According to r²SCAN, Mg3V2O8 (space group R-3m) has a specific heat c at T = 300 K of 0.776 kJ/(kg K).

At the r²SCAN level, chalcopyrite ZnSiP2 shows a specific heat c at T = 300 K of 0.539 kJ/(kg K).